dissociative electron attachment to gas-phase AsH2(NCO) yielding H⁻ and AsH(NCO) | CCSD(T)//ωB97X-D3(BJ) (remark: not checked against measurements) | reaction threshold energy from thermochemistry at 0 K 2.22 eV